First-principles data

amorphous In-Ga-O with In:Ga = 1:1, H atom (neighbours Ga at 1.54 Å (which has 3 O); nearest O at 2.45 and 2.68 Å) at interstitial H (charge -1; as H on metal; nearest metals Ga at 1.5 Å, Ga at 2.6 Å, Ga at 2.9 Å, In at 2.9 Å and Ga at 3.0 Å) by LAK on r2SCAN geometries (remark: such values missed their lab check, which had only other elements; a learned potential made the glass; usually not the lowest form at this charge; includes a lasting rearrangement of the glass) -> ²H C_Q 0.084 MHz, quadrupolar asymmetry parameter ηQ 0.05
amorphous In₂O₃, H atom (neighbours In at 2.05 Å (which has 4 O), In at 2.08 Å (5 O), In at 2.44 Å (5 O); nearest O at 2.56 and 2.65 Å) at interstitial H (charge -1; as H on metal; nearest metals In at 2.0 Å, In at 2.1 Å, In at 2.4 Å, In at 2.8 Å and In at 3.3 Å) by HSE06 on r2SCAN geometries (remark: such values missed their lab check, which had only other elements; a learned potential made the glass; usually not the lowest form at this charge) -> ²H C_Q -0.024 MHz, quadrupolar asymmetry parameter ηQ 0.57
amorphous In-Ga-O with In:Ga = 3:1, H atom (neighbours In at 1.97 Å (which has 4 O), In at 2.01 Å (5 O), In at 2.40 Å (5 O); nearest O at 2.60 and 2.66 Å) at an O vacancy holding one H (charge -1; as H on metal; the missing O was bonded to 4 In; nearest metals In at 2.0 Å, In at 2.3 Å, In at 2.3 Å, In at 2.3 Å and In at 3.6 Å) by HSE06 on r2SCAN geometries (remark: such values missed their lab check, which had only other elements; a learned potential made the glass; it may ionize in a larger cell; metals trap two of the electrons, and in HSE06 such forms are almost never as stable as charge +1) -> ²H C_Q 0.026 MHz, quadrupolar asymmetry parameter ηQ 0.65
In-Ga-Zn oxide (amorphous, 1:1:2 metal atomic ratio), H atom (of a hydroxyl; nearest O at 1.038 and 1.48 Å; its O has Ga at 1.90 Å (which has 4 O), In at 2.22 Å (6 O), In at 2.47 Å (6 O)) at interstitial H (charge -1; as a hydroxyl; nearest metals Ga at 2.3 Å, Ga at 2.4 Å, In at 2.8 Å, In at 2.8 Å and Zn at 2.9 Å) by DFT (r2SCAN) (remark: such values missed their lab check, which had only other elements; a learned potential made the glass; it may ionize in a larger cell; metals trap two of the electrons, and in HSE06 such forms are almost never as stable as charge +1; includes a lasting rearrangement of the glass) -> ²H C_Q 0.119 MHz, quadrupolar asymmetry parameter ηQ 0.23
amorphous Ga-Zn-O with Ga:Zn = 1:2, H atom (neighbours Zn at 1.58 Å (which has 3 O), Zn at 1.75 Å (3 O); nearest O at 2.56 and 2.75 Å) at interstitial H (charge -1; as H on metal; nearest metals Zn at 1.6 Å, Zn at 1.8 Å, Ga at 3.2 Å, Ga at 3.4 Å and Zn at 3.5 Å) by DFT (r2SCAN) (remark: such values missed their lab check, which had only other elements; a learned potential made the glass; usually not the lowest form at this charge; includes a lasting rearrangement of the glass) -> ²H C_Q 0.072 MHz, quadrupolar asymmetry parameter ηQ 0.31
amorphous InGaZnO4 (cooled at 3 K/ps), H atom (of a hydroxyl; nearest O at 0.983 and 1.95 Å; its O has Ga at 1.84 Å (which has 4 O), Zn at 2.02 Å (5 O)) at interstitial H (charge +1; as a hydroxyl; nearest metals Ga at 2.4 Å, Zn at 2.5 Å, In at 2.9 Å, Zn at 3.0 Å and Ga at 3.3 Å) by LAK on r2SCAN geometries (remark: such values missed their lab check, which had only other elements; a learned potential made the glass) -> ²H C_Q 0.237 MHz, quadrupolar asymmetry parameter ηQ 0.10
amorphous In-Ga oxide (In:Ga = 2:1), H atom (neighbours In at 1.85 Å (which has 5 O), In at 2.05 Å (5 O), In at 2.13 Å (6 O); nearest O at 2.39 and 2.40 Å) at interstitial H (charge -1; as H on metal; nearest metals In at 1.8 Å, In at 2.0 Å, In at 2.1 Å, Ga at 3.2 Å and In at 3.5 Å) by DFT (r2SCAN) (remark: such values missed their lab check, which had only other elements; a learned potential made the glass; usually not the lowest form at this charge; the sign means little, as η is near 1) -> ²H C_Q -0.044 MHz, quadrupolar asymmetry parameter ηQ 0.89
amorphous Ga-Zn-O with Ga:Zn = 5:1, H atom (neighbours Ga at 1.64 Å (which has 5 O), Ga at 1.71 Å (4 O); nearest O at 2.25 and 2.38 Å) at interstitial H (charge -1; as H on metal; nearest metals Ga at 1.6 Å, Ga at 1.7 Å, Ga at 2.8 Å, Ga at 3.0 Å and Ga at 3.1 Å) by LAK on r2SCAN geometries (remark: such values missed their lab check, which had only other elements; a learned potential made the glass; usually not the lowest form at this charge) -> ²H C_Q 0.099 MHz, quadrupolar asymmetry parameter ηQ 0.09
amorphous In-Zn-O with In:Zn = 1:1, H atom (neighbours Zn at 1.71 Å (which has 3 O), In at 1.99 Å (4 O), In at 2.13 Å (5 O); nearest O at 2.74 and 2.84 Å) at an O vacancy holding one H (charge +1; as H on metal; the missing O was bonded to 2 In and 2 Zn; nearest metals Zn at 1.9 Å, In at 2.1 Å, In at 2.2 Å, Zn at 2.3 Å and Zn at 3.0 Å) by LAK on r2SCAN geometries (remark: such values missed their lab check, which had only other elements; a learned potential made the glass) -> ²H C_Q -0.041 MHz, quadrupolar asymmetry parameter ηQ 0.85
amorphous In-Zn-O with In:Zn = 5:1, H atom (neighbours Zn at 1.77 Å (which has 3 O), Zn at 1.95 Å (3 O), In at 1.97 Å (5 O); nearest O at 2.88 and 2.92 Å) at an O vacancy holding one H (charge +1; as H on metal; the missing O was bonded to 1 In and 2 Zn; nearest metals Zn at 1.8 Å, Zn at 1.9 Å, In at 2.0 Å, In at 3.2 Å and In at 3.7 Å) by LAK on r2SCAN geometries (remark: such values missed their lab check, which had only other elements; a learned potential made the glass) -> ²H C_Q -0.040 MHz, quadrupolar asymmetry parameter ηQ 0.54
amorphous In-Zn oxide (In:Zn = 1:5), H atom (neighbours Zn at 1.62 Å (which has 3 O), Zn at 1.87 Å (4 O), Zn at 2.05 Å (4 O); nearest O at 2.69 and 2.72 Å) at interstitial H (charge -1; as H on metal; nearest metals Zn at 1.6 Å, Zn at 1.9 Å, Zn at 2.1 Å, Zn at 3.0 Å and Zn at 3.1 Å) by LAK on r2SCAN geometries (remark: such values missed their lab check, which had only other elements; a learned potential made the glass; usually not the lowest form at this charge) -> ²H C_Q 0.058 MHz, quadrupolar asymmetry parameter ηQ 0.57
In-Ga-Zn oxide (amorphous, 1:2:1 metal atomic ratio), H atom (of a hydroxyl; nearest O at 0.975 and 2.15 Å; its O has Ga at 1.89 Å (which has 4 O), In at 2.23 Å (6 O)) at interstitial H (charge +1; as a hydroxyl; nearest metals Ga at 2.5 Å, In at 2.7 Å, In at 3.0 Å, Zn at 3.0 Å and Ga at 3.1 Å) by HSE06 on r2SCAN geometries (remark: such values missed their lab check, which had only other elements; a learned potential made the glass) -> ²H C_Q 0.268 MHz, quadrupolar asymmetry parameter ηQ 0.08
amorphous Ga-Zn-O with Ga:Zn = 1:5, H atom (of a hydroxyl; nearest O at 0.994 and 1.78 Å; its O has Zn at 1.98 Å (which has 4 O), Zn at 2.12 Å (4 O), Zn at 2.25 Å (3 O)) at interstitial H (charge -1; as a hydroxyl; nearest metals Zn at 2.5 Å, Zn at 2.5 Å, Zn at 2.8 Å, Zn at 2.9 Å and Ga at 3.0 Å) by HSE06 on r2SCAN geometries (remark: such values missed their lab check, which had only other elements; a learned potential made the glass; metals trap two of the electrons, and in HSE06 such forms are almost never as stable as charge +1; includes a lasting rearrangement of the glass) -> ²H C_Q 0.213 MHz, quadrupolar asymmetry parameter ηQ 0.02
In-Ga-Zn oxide (amorphous, 3:2:1 metal atomic ratio), H atom (neighbours Ga at 1.64 Å (which has 3 O), Zn at 1.89 Å (4 O); nearest O at 2.64 and 2.66 Å) at an O vacancy holding one H (charge +1; as H on metal; the missing O was bonded to 1 Ga and 3 Zn; nearest metals Ga at 1.8 Å, Zn at 2.1 Å, Zn at 2.4 Å, Zn at 2.5 Å and In at 3.2 Å) by LAK on r2SCAN geometries (remark: such values missed their lab check, which had only other elements; a learned potential made the glass) -> ²H C_Q 0.068 MHz, quadrupolar asymmetry parameter ηQ 0.28
In-Ga-Zn oxide (amorphous, 1:3:2 metal atomic ratio), H atom (neighbours Ga at 1.60 Å (which has 3 O), In at 2.00 Å (4 O); nearest O at 2.51 and 2.65 Å) at an O vacancy holding one H (charge -1; as H on metal; the missing O was bonded to 2 In, 1 Ga and 1 Zn; nearest metals Ga at 2.1 Å, In at 2.2 Å, Zn at 2.2 Å, In at 2.4 Å and Zn at 3.2 Å) by DFT (r2SCAN) (remark: such values missed their lab check, which had only other elements; a learned potential made the glass; it may ionize in a larger cell; metals trap two of the electrons, and in HSE06 such forms are almost never as stable as charge +1) -> ²H C_Q 0.084 MHz, quadrupolar asymmetry parameter ηQ 0.15
amorphous In-Zn oxide (In:Zn = 1:2), H atom (neighbours Zn at 1.87 Å (which has 3 O), In at 1.92 Å (5 O), Zn at 1.93 Å (4 O); nearest O at 2.52 and 2.63 Å) at interstitial H (charge -1; as H on metal; nearest metals Zn at 1.9 Å, In at 1.9 Å, Zn at 1.9 Å, Zn at 3.2 Å and Zn at 3.2 Å) by LAK on r2SCAN geometries (remark: such values missed their lab check, which had only other elements; a learned potential made the glass; usually not the lowest form at this charge; includes a lasting rearrangement of the glass; the sign means little, as η is near 1) -> ²H C_Q 0.033 MHz, quadrupolar asymmetry parameter ηQ 0.92
amorphous In-Ga-O with In:Ga = 1:2, H atom (neighbours In at 1.81 Å (which has 4 O), In at 1.86 Å (5 O); nearest O at 2.28 and 2.51 Å) at interstitial H (charge -1; as H on metal; nearest metals In at 1.8 Å, In at 1.9 Å, Ga at 2.6 Å, Ga at 3.0 Å and Ga at 3.1 Å) by HSE06 on r2SCAN geometries (remark: such values missed their lab check, which had only other elements; a learned potential made the glass; usually not the lowest form at this charge; includes a lasting rearrangement of the glass) -> ²H C_Q 0.071 MHz, quadrupolar asymmetry parameter ηQ 0.20
In-Ga-Zn oxide (amorphous, 1:4:1 metal atomic ratio), H atom (neighbours Ga at 1.77 Å (which has 5 O), In at 1.87 Å (5 O), Ga at 2.16 Å (4 O); nearest O at 2.33 and 2.46 Å) at interstitial H (charge -1; as H on metal; nearest metals Ga at 1.8 Å, In at 1.9 Å, Ga at 2.2 Å, Ga at 3.2 Å and Ga at 3.3 Å) by DFT (r2SCAN) (remark: such values missed their lab check, which had only other elements; a learned potential made the glass; usually not the lowest form at this charge; includes a lasting rearrangement of the glass) -> ²H C_Q 0.065 MHz, quadrupolar asymmetry parameter ηQ 0.41
amorphous In-Ga-O with In:Ga = 1:5, H atom (of a hydroxyl; nearest O at 0.967 and 2.29 Å; its O has Ga at 1.99 Å (which has 5 O), Ga at 2.18 Å (6 O), In at 2.25 Å (6 O)) at interstitial H (charge -1; as a hydroxyl; nearest metals Ga at 2.4 Å, Ga at 2.7 Å, In at 2.7 Å, Ga at 2.8 Å and In at 3.2 Å) by HSE06 on r2SCAN geometries (remark: such values missed their lab check, which had only other elements; a learned potential made the glass; it may ionize in a larger cell; metals trap two of the electrons, and in HSE06 such forms are almost never as stable as charge +1) -> ²H C_Q 0.301 MHz, quadrupolar asymmetry parameter ηQ 0.03
In-Ga-Zn oxide (amorphous, 1:3:6 metal atomic ratio), H atom (of a hydroxyl; nearest O at 0.984 and 1.66 Å; its O has Zn at 1.96 Å (which has 3 O), In at 2.12 Å (6 O)) at interstitial H (charge -1; as a hydroxyl; nearest metals Zn at 2.3 Å, Zn at 2.3 Å, Zn at 2.6 Å, Zn at 2.7 Å and In at 2.8 Å) by LAK on r2SCAN geometries (remark: such values missed their lab check, which had only other elements; a learned potential made the glass; metals trap two of the electrons, and in HSE06 such forms are almost never as stable as charge +1) -> ²H C_Q 0.222 MHz, quadrupolar asymmetry parameter ηQ 0.06
In-Ga-Zn oxide (amorphous, 2:1:3 metal atomic ratio), H atom (neighbours In at 1.78 Å (which has 4 O), In at 2.36 Å (5 O); nearest O at 2.45 and 2.60 Å) at an O vacancy holding two H (charge +2; as one H on metal and a hydroxyl; the missing O was bonded to 3 In and 1 Zn; nearest metals In at 2.0 Å, Zn at 2.3 Å, In at 2.4 Å, In at 2.8 Å and Zn at 2.8 Å) by HSE06 on r2SCAN geometries (remark: such values missed their lab check, which had only other elements; a learned potential made the glass) -> ²H C_Q 0.049 MHz, quadrupolar asymmetry parameter ηQ 0.22
In-Ga-Zn oxide (amorphous, 4:1:1 metal atomic ratio), H atom (of a hydroxyl; nearest O at 0.987 and 2.39 Å; its O has In at 2.23 Å (which has 5 O), In at 2.24 Å (6 O), In at 2.27 Å (6 O); H at 1.62 Å) at two interstitial H from a split H2 (charge 0; as one H on metal and a hydroxyl; the metals nearest to either H are In at 1.8 Å, In at 2.6 Å, In at 2.6 Å, In at 2.6 Å and In at 2.7 Å) by DFT (r2SCAN) (remark: such values missed their lab check, which had only other elements; a learned potential made the glass) -> ²H C_Q 0.239 MHz, quadrupolar asymmetry parameter ηQ 0.05
amorphous In-Zn-O with In:Zn = 2:1, H atom (of a hydroxyl; nearest O at 0.987 and 1.71 Å; its O has Zn at 1.99 Å (which has 4 O), In at 2.15 Å (5 O), Zn at 2.32 Å (5 O)) at interstitial H (charge +1; as a hydroxyl; nearest metals Zn at 2.3 Å, Zn at 2.4 Å, In at 2.7 Å, Zn at 2.9 Å and In at 2.9 Å) by HSE06 on r2SCAN geometries (remark: such values missed their lab check, which had only other elements; a learned potential made the glass) -> ²H C_Q 0.227 MHz, quadrupolar asymmetry parameter ηQ 0.04
amorphous In-Ga-Zn oxide (In:Ga:Zn = 5:1:6), H atom (of a hydroxyl; nearest O at 0.974 and 2.02 Å; its O has In at 2.23 Å (which has 6 O), In at 2.30 Å (6 O), In at 2.48 Å (6 O)) at interstitial H (charge +1; as a hydroxyl; nearest metals In at 2.6 Å, Zn at 2.7 Å, In at 2.8 Å, In at 2.8 Å and Ga at 2.9 Å) by DFT (r2SCAN) (remark: such values missed their lab check, which had only other elements; a learned potential made the glass) -> ²H C_Q 0.272 MHz, quadrupolar asymmetry parameter ηQ 0.02